We ran Boltzmann equation in the hybrid HSE06 on rhombohedral Al3CoO6 [R3, rhombohedral] (temperature: 300) and found that its Tr(κph)/3 at 300 K at the HSE06 level is 36.1 W/m-K, its smallest eigenvalue of κ_lat (HSE06, phonon BTE, T = 300 K) is 35.10 W/m-K, its HSE06 Boltzmann-transport lattice thermal conductivity anisotropy (highest/lowest direction) at 300 K is 1.09, its phonon ⟨Γ/ω⟩ at 300 K (HSE06, BTE) is 0.59 % and its proportion of lattice thermal conductivity due to interband phonon tunnelling at 300 K (Boltzmann transport, HSE06) is 0.77 %.

When Cd5Bi2 [R-3m] is calculated with r2SCAN+D4, the plasma frequency maximized over polarization directions is 7.58 eV, the ρλ product is 11.9 10⁻¹⁶ Ω m², the ρλ along the best axis is 9.5 10⁻¹⁶ Ω m² and the ρλ along the worst axis is 23.0 10⁻¹⁶ Ω m².

We ran r2SCAN+U on Cu2MgTiO4 [P2/m] and found that its high-frequency relative permittivity is 5.86, its min ω_opt(Γ) is 53 cm⁻¹, its maximum zone-center phonon frequency with LO-TO splitting is 771 cm⁻¹, its lowest IR-active phonon frequency is 53 cm⁻¹ and its static birefringence is 3.04.

We ran DFT-HSE06 on triclinic Cl4CsGa2LiSe2 [P1, triclinic] and found that its calculated Eg is 4.17 eV.

We ran Boltzmann equation in r2SCAN+U on hexagonal WO3 (tungsten(VI) oxide) [P63, hexagonal] (temperature: 300) and found that its Tr(κph)/3 at 300 K from the phonon Boltzmann equation at the r2SCAN+U level is 6.25 W/m-K, its smallest eigenvalue of the κ_lat tensor (r2SCAN+U, T = 300 K) is 5.30 W/m-K, its lattice thermal conductivity anisotropy κ_max/κ_min at 300 K (r2SCAN+U) is 1.5, its mean phonon Γ/ω (r2SCAN+U, 300 K) is 1.7 % and its off-diagonal share of the phonon thermal conductivity at 300 K in an r2SCAN+U BTE calculation is 10.67 %.

When the (010) surface of Te2Se [P21212] is calculated with DFT-r2SCAN, the γ_surf is 0.07 J/m².

When tetragonal CaHf3S6 [I41/amd, tetragonal] is calculated with r2SCAN+rVV10, the second-highest principal plasma energy divided by the highest is 1, the solar absorptance of a flat surface is 68 %, the visible light transmission (VLT) at 10 nm film thickness is 83 %, the −ε1/ε2 at 633 nm is 0.00, the 633 nm reflectivity is 11 % and the polarization contrast in reflectance at 633 nm is 4 points.

When rhombohedral In2Mo3N6Zn [R3m, rhombohedral] is calculated with r2SCAN+rVV10, the heat of formation is -0.37 eV per atom.